Computed values

| formula | space group | case | method | calculated VBM–CBM gap [eV] |
|---|---|---|---|---|
| Cu2MgSe4Si | Pmn21 | +4.5% shear strain between [010] and [100] | optB88-vdW | 0.75 |
| AlCaCuZn | R3m | - | vdW-DF3-opt2 | 0.00 |
| CuHf2P3 | P-4m2 | - | HSE06 | 0.00 |
| CNNb2Ta2 | P-3m1 | on the lattice of Ta2Mo2CN | HSE06 | 0.00 |
| Hg4MgS5 | R3m | - | B1WC | 0.74 |
| Al6BGaN8 | P-4m2 | -1% biaxial strain in the (001) plane | M06-HF | 10.02 |
| Hg2LiSSe3Tl | Cm | - | r2SCAN | 0.45 |
| MgZn2Se2Te | Cm | - | GW (G0W0@PBEsol) | 1.50 |